First-principles data

Compound & System & Theory & Remark & Result \\
\hline
gaseous ZrCpMe2 & name: (cyclopentadienyl)dimethylzirconium & binary-encounter-Bethe (BEB) theory on Hartree-Fock orbitals with an ωB97M-V threshold & not checked against measurements; Hartree-Fock's electronic state may differ from DFT's & σ_max (total electron-impact ionization) 22.1 Å²; peak position of the electron-impact ionization cross section 70 eV \\
gaseous SnMe3(NCO) & name: (isocyanato)trimethyltin & binary-encounter-Bethe (BEB) theory on Hartree-Fock orbitals with an ωB97M-V threshold & not checked against measurements & σ_max (total electron-impact ionization) 16.1 Å²; peak position of the electron-impact ionization cross section 77 eV \\
gaseous Te(NCO)2 & name: bis(isocyanato)tellurium & binary-encounter-Bethe (BEB) theory on Hartree-Fock orbitals with an ωB97M-V threshold & not checked against measurements & σ_max (total electron-impact ionization) 12.0 Å²; peak position of the electron-impact ionization cross section 83 eV \\
gaseous BiOCl & name: chlorooxobismuth & binary-encounter-Bethe (BEB) theory on Hartree-Fock orbitals with an ωB97M-V threshold & not checked against measurements & σ_max (total electron-impact ionization) 8.91 Å²; peak position of the electron-impact ionization cross section 70 eV \\
gaseous HfCp(NMe2) & name: (cyclopentadienyl)(dimethylamido)hafnium & binary-encounter-Bethe (BEB) theory on Hartree-Fock orbitals with an ωB97M-V threshold & not checked against measurements; Hartree-Fock's electronic state may differ from DFT's; spin-contaminated & σ_max (total electron-impact ionization) 24.5 Å²; peak position of the electron-impact ionization cross section 68 eV \\
gaseous Pt(MeCp)Me2 & name: dimethyl(methylcyclopentadienyl)platinum & binary-encounter-Bethe (BEB) theory on Hartree-Fock orbitals with an ωB97M-V threshold & not checked against measurements; Hartree-Fock's electronic state may differ from DFT's & σ_max (total electron-impact ionization) 25.1 Å²; peak position of the electron-impact ionization cross section 75 eV \\
gaseous Rh(CO)(NH3) & name: ammine(carbonyl)rhodium & binary-encounter-Bethe (BEB) theory on Hartree-Fock orbitals with an ωB97M-V threshold & not checked against measurements; Hartree-Fock's electronic state may differ from DFT's & σ_max (total electron-impact ionization) 11.9 Å²; peak position of the electron-impact ionization cross section 81 eV \\
gaseous Ge(OAc)2 & name: bis(acetato)germanium & binary-encounter-Bethe (BEB) theory on Hartree-Fock orbitals with an ωB97M-V threshold & not checked against measurements & σ_max (total electron-impact ionization) 16.2 Å²; peak position of the electron-impact ionization cross section 88 eV \\
gaseous 4-CF3C6H4NH2 & name: 4-(trifluoromethyl)aniline & binary-encounter-Bethe (BEB) theory on Hartree-Fock orbitals with an ωB97M-V threshold & - & σ_max (total electron-impact ionization) 17.6 Å² \\
gaseous HNC & name: hydrogen isocyanide & binary-encounter-Bethe (BEB) theory on Hartree-Fock orbitals with an ωB97M-V threshold & - & σ_max (total electron-impact ionization) 3.64 Å² \\
gaseous SbOBr2 & name: dibromooxoantimony & binary-encounter-Bethe (BEB) theory on Hartree-Fock orbitals with an ωB97M-V threshold & not checked against measurements; its ionization threshold is unsure & σ_max (total electron-impact ionization) 12.5 Å²; peak position of the electron-impact ionization cross section 66 eV \\
gaseous AsH2I & name: iodoarsine & binary-encounter-Bethe (BEB) theory on Hartree-Fock orbitals with an ωB97M-V threshold & not checked against measurements & σ_max (total electron-impact ionization) 10.2 Å²; peak position of the electron-impact ionization cross section 54 eV \\
gaseous CuH(vtms) & name: hydrido(vinyltrimethylsilane)copper & binary-encounter-Bethe (BEB) theory on Hartree-Fock orbitals with an ωB97M-V threshold & not checked against measurements; its ionization threshold is unsure; Hartree-Fock's electronic state may differ from DFT's & σ_max (total electron-impact ionization) 18.5 Å²; peak position of the electron-impact ionization cross section 82 eV \\
gaseous HfCl2(NMe2) & name: dichloro(dimethylamido)hafnium & binary-encounter-Bethe (BEB) theory on Hartree-Fock orbitals with an ωB97M-V threshold & not checked against measurements; Hartree-Fock's electronic state may differ from DFT's & σ_max (total electron-impact ionization) 17.8 Å²; peak position of the electron-impact ionization cross section 72 eV \\
gaseous SiHFCl2 & name: dichlorofluorosilane & binary-encounter-Bethe (BEB) theory on Hartree-Fock orbitals with an ωB97M-V threshold & - & σ_max (total electron-impact ionization) 9.35 Å² \\
gaseous CrS2 & name: chromium disulfide & binary-encounter-Bethe (BEB) theory on Hartree-Fock orbitals with an ωB97M-V threshold & not checked against measurements; its ionization threshold is unsure; Hartree-Fock's electronic state may differ from DFT's; spin-contaminated & σ_max (total electron-impact ionization) 10.7 Å²; peak position of the electron-impact ionization cross section 64 eV \\
gaseous SnH2(NHMe2) & name: (dimethylamine)dihydridotin & binary-encounter-Bethe (BEB) theory on Hartree-Fock orbitals with an ωB97M-V threshold & not checked against measurements & σ_max (total electron-impact ionization) 13.3 Å²; peak position of the electron-impact ionization cross section 62 eV \\
gaseous SiMe3(vinyl) & name: vinyltrimethylsilane & binary-encounter-Bethe (BEB) theory on Hartree-Fock orbitals with an ωB97M-V threshold & not checked against measurements & σ_max (total electron-impact ionization) 16.7 Å²; peak position of the electron-impact ionization cross section 72 eV \\
gaseous TiF3(OH) & name: trifluoro(hydroxo)titanium & binary-encounter-Bethe (BEB) theory on Hartree-Fock orbitals with an ωB97M-V threshold & not checked against measurements; Hartree-Fock's electronic state may differ from DFT's & σ_max (total electron-impact ionization) 7.09 Å²; peak position of the electron-impact ionization cross section 118 eV \\
gaseous OsF & name: osmium monofluoride & binary-encounter-Bethe (BEB) theory on Hartree-Fock orbitals with an ωB97M-V threshold & not checked against measurements; its ionization threshold is unsure; Hartree-Fock's electronic state may differ from DFT's & σ_max (total electron-impact ionization) 6.31 Å²; peak position of the electron-impact ionization cross section 80 eV \\
gaseous Ni(dmamp)2 & name: bis(1-dimethylamino-2-methyl-2-propoxo)nickel & binary-encounter-Bethe (BEB) theory on Hartree-Fock orbitals with an ωB97M-V threshold & not checked against measurements; Hartree-Fock's electronic state may differ from DFT's & σ_max (total electron-impact ionization) 39.5 Å²; peak position of the electron-impact ionization cross section 86 eV \\
gaseous RuI2(CO)2 & name: dicarbonyldiiodoruthenium & binary-encounter-Bethe (BEB) theory on Hartree-Fock orbitals with an ωB97M-V threshold & not checked against measurements; Hartree-Fock's electronic state may differ from DFT's & σ_max (total electron-impact ionization) 19.4 Å²; peak position of the electron-impact ionization cross section 67 eV \\
gaseous InMe2(CH2Ph) & name: (benzyl)dimethylindium & binary-encounter-Bethe (BEB) theory on Hartree-Fock orbitals with an ωB97M-V threshold & not checked against measurements & σ_max (total electron-impact ionization) 25.4 Å²; peak position of the electron-impact ionization cross section 74 eV \\
gaseous Bi(SH)3 & name: tris(sulfanyl)bismuth & binary-encounter-Bethe (BEB) theory on Hartree-Fock orbitals with an ωB97M-V threshold & not checked against measurements & σ_max (total electron-impact ionization) 16.6 Å²; peak position of the electron-impact ionization cross section 58 eV \\